gaseous SiMe(NH2)2, name: diamido(methyl)silicon; ωB97M-V//ωB97X-D3(BJ); Si 3p contribution to the hole orbital after ionisation without geometry relaxation: 43 %; N 2p contribution to the hole orbital after ionisation without geometry relaxation: 20 %; Si 3s contribution to the hole orbital after ionisation without geometry relaxation: 17 %; H 1s contribution to the hole orbital after ionisation without geometry relaxation: 6 %; C 2p contribution to the hole orbital after ionisation without geometry relaxation: 5 %; weight of the vertical-ionisation hole orbital outside the span of the occupied free-atom shells: 6 %
gaseous SiEt(NMe2)2, name: bis(dimethylamido)(ethyl)silicon; ωB97M-V//ωB97X-D3(BJ); Si 3p contribution to the hole orbital after ionisation without geometry relaxation: 45 %; N 2p contribution to the hole orbital after ionisation without geometry relaxation: 20 %; Si 3s contribution to the hole orbital after ionisation without geometry relaxation: 14 %; C 2p contribution to the hole orbital after ionisation without geometry relaxation: 10 %; H 1s contribution to the hole orbital after ionisation without geometry relaxation: 5 %; rms radius of the hole orbital for vertical ionization: 1.9 Å
gaseous Si(NEtMe)(OMe)2, name: (ethylmethylamido)dimethoxosilicon; ωB97M-V//ωB97X-D3(BJ); Si 3p contribution to the hole orbital after ionisation without geometry relaxation: 34 %; Si 3s contribution to the hole orbital after ionisation without geometry relaxation: 22 %; N 2p contribution to the hole orbital after ionisation without geometry relaxation: 18 %; O 2p contribution to the hole orbital after ionisation without geometry relaxation: 10 %; C 2p contribution to the hole orbital after ionisation without geometry relaxation: 6 %; weight of the vertical-ionisation hole orbital outside the span of the occupied free-atom shells: 5 %
gaseous Si(OSiH3), name: (siloxo)silicon; ωB97M-V//ωB97X-D3(BJ); Si 3p contribution to the hole orbital after ionisation without geometry relaxation: 91 %; O 2p contribution to the hole orbital after ionisation without geometry relaxation: 7 %; rms radius of the hole orbital for vertical ionization: 1.7 Å